First-principles data

[hybrid DFT (HSE06)] alpha-quartz SiO2 (P3221), Mg on Si's site next to N on O's site, charge +2, spin 1/2, about C1 symmetry, nucleus: O with 1 N at 1.47 Å, 1 Si at 1.70 Å and 1 Mg at 2.00 Å, 1.47 Å from the atom with the most spin: isotropic part of the ¹⁷O hyperfine tensor = -6.04 MHz, anisotropic ¹⁷O hyperfine coupling constant b (A∥ = a + 2b) = -11.3 MHz, ¹⁷O quadrupolar coupling constant CQ = -10.5 MHz, asymmetry of the EFG tensor = 0.63, ∫(ρ↑ − ρ↓) dV over the atom's Voronoi cell = 0.050 electrons, PAW-sphere s spin population of the atom = 0.001 electrons
[r²SCAN on HSE06 geometries] monoclinic HfO2 (#14), C_O–C_O complex, charge +1, spin 1/2, on the O site with 3 Hf at a mean 2.08 Å and the O site with 3 Hf at a mean 2.08 Å, about C1 symmetry, nucleus: O with 4 Hf at 2.15 to 2.26 Å, 2.98 Å from the atom with the most spin (remark: in a test radical the isotropic part was over 25% off the all-electron value): isotropic part of the ¹⁷O hyperfine tensor = -6.24 MHz, anisotropic ¹⁷O hyperfine coupling constant b (A∥ = a + 2b) = -3.17 MHz
[hybrid DFT (HSE06)] α-Al2O3, N_O–N_O complex, charge +1, spin 1/2, about C1 symmetry, nucleus: O with 4 Al at 1.85 to 2.00 Å, 2.68 Å from the atom with the most spin: isotropic part of the ¹⁷O hyperfine tensor = -8.92 MHz, anisotropic ¹⁷O hyperfine coupling constant b (A∥ = a + 2b) = -4.17 MHz, ¹⁷O quadrupolar coupling constant CQ = 2.30 MHz, asymmetry of the EFG tensor = 0.33, ∫(ρ↑ − ρ↓) dV over the atom's Voronoi cell = 0.023 electrons, PAW-sphere s spin population of the atom = 0.001 electrons
[DD-PBE0 on HSE06 geometries] monoclinic ZrO2 (#14), Ge_Zr, charge -1, spin 1/2, about C1 symmetry, nucleus: O with 1 Ge at 1.84 Å and 2 Zr at 2.07 to 2.17 Å, 1.84 Å from the atom with the most spin (remark: this charge is never the stable one): isotropic part of the ¹⁷O hyperfine tensor = -47.6 MHz, anisotropic ¹⁷O hyperfine coupling constant b (A∥ = a + 2b) = -13.3 MHz, ¹⁷O quadrupolar coupling constant CQ = -3.84 MHz, ∫(ρ↑ − ρ↓) dV over the atom's Voronoi cell = 0.077 electrons